Simulation summary

Task: estimate the PBEsol+DMFT result for Nb4WCr3N4 (space group Amm2).
Answer: largest lasting magnetic moment of any d shell in the paramagnetic regime 0.126 μB, largest instantaneous d-shell magnetic moment 1.943 μB and quasi-particle mass in units of the bare band mass 1.175